compound  symmetry  case  theory  result
MnS2  P-3m1  +3.6% biaxial strain in the (0001) plane, other dimensions held  rev-vdW-DF2  average nearest-neighbor distance ⟨d$_{NN}$⟩ 2.354 Å; minimum first-shell coordination distance d$_{min}$ of S 2.354 Å; distance from S to its farthest first-shell neighbor 2.354 Å
post-perovskite Fe$_2$O$_3$  -  -2.4% biaxial strain parallel to (001), zero out-of-plane strain  r2SCAN meta-GGA  average nearest-neighbor distance ⟨d$_{NN}$⟩ 1.985 Å; minimum first-shell coordination distance d$_{min}$ of Fe 1.979 Å; distance from Fe to its farthest first-shell neighbor 2.563 Å
orthorhombic In2 Pd3  Fddd, #70  constrained to the Au$_3$In$_2$ lattice  r2SCAN meta-GGA  average nearest-neighbor distance ⟨d$_{NN}$⟩ 2.757 Å; average Pd-site bond length (8 nearest neighbors) 2.876 Å
trigonal Br4 Cl2 Ge3  P$\bar{3}$m1, #164  +3.6% biaxial strain parallel to (0001), zero out-of-plane strain  r2SCAN+rVV10  average nearest-neighbor distance ⟨d$_{NN}$⟩ 2.787 Å; minimum first-shell coordination distance d$_{min}$ of Ge 2.722 Å; distance from Ge to its farthest first-shell neighbor 2.842 Å